Crystal  System  Theory  d_min(Be–N) at the defect [Å]  Total spin magnetic moment [μB]
wurtzite GaN  (Cd_Ga–Beᵢ) defect complex, net charge +1, C1 with pseudo-Cs symmetry  DFT-r2SCAN  1.602  0